When the band of the O-H stretch of OH bonded to Hf and Si (one mode per cell) at the reacting site before the step Hf-O-H* + HfCl4 → Hf-O-HfCl3* + HCl (earlier: HfCl4 binds at O-H and loses Cl as HCl, then H2O replaces the grafted group's Cl with OH, releasing HCl (three times)) on OH-terminated α-cristobalite SiO$_2$(101) with 4.9 single Si-OH groups per nm² (1.6 nm² cell) is calculated with r²SCAN+rVV10, the avg. bond length (stretching bonds) is 0.969 angstrom and the axial component of the bond's Cartesian interatomic force constant is 46.2 eV/Å².
When thermal ALD of Al3Sc on Al/Sc-terminated Al3Sc(111) from ScCl3, then Al(N(CH3)2)3, then H2 (doses: 10 Pa for 2 s then 100 Pa for 10 s then 100 Pa for 10 s, with 5 s purges) is calculated with a mean-field microkinetic model on optB88-vdW//rev-vdW-DF2 (worse than guessing on published processes) (remark: this model missed its lab check; saturation is unsure, as dense layers rebuild the surface; no growth of Al3Sc, with solid ScN favoured; that may be false, as this functional puts deposition too far uphill; not yet steady), the net areal density of Al atoms added per cycle at 400 °C is -0.061 atoms/nm² and the net areal density of Sc atoms added per cycle at 400 °C is 0.022 atoms/nm².
We ran harmonic transition-state theory on r²SCAN+rVV10//rev-vdW-DF2 on the elementary step CH$_2$C(O)O* + * → CH$_2$* + CO$_2$* on Ru(0001) (remark: the same calculation in rev-vdW-DF2 missed its lab check on barriers) and found that its log10 of the forward rate coefficient in s⁻¹ at 200 °C is 1.7, its log10 of the forward rate coefficient in s⁻¹ at 300 °C is 3.8, its log10 of the forward rate coefficient in s⁻¹ at 400 °C is 5.4 and its common logarithm of the rate constant of the back reaction in s⁻¹ per site, at 300 °C and unit coverages is 4.3.
We ran LAK on r²SCAN geometries on an In atom (neighbours O at 2.04, 2.12, 2.16, 2.21 and 2.23 Å; nearest metal Ga at 2.97 Å; 4.86 Å from the defect) at an O vacancy (charge +1; the missing O was bonded to 2 In and 1 Ga; nearest metals Ga at 1.7 Å, In at 1.9 Å, In at 2.7 Å, Ga at 3.1 Å and Ga at 3.2 Å) in a-InGaO (In:Ga = 1:1) (remark: a learned potential made the glass; this form is never the stable one in HSE06) and found that its s contribution to the local spin moment in the PAW sphere is 0.002 electrons, its α minus β p-electron population in the atom's PAW sphere is 0.002 electrons and its local d spin magnetization in the PAW sphere is 0.001 electrons.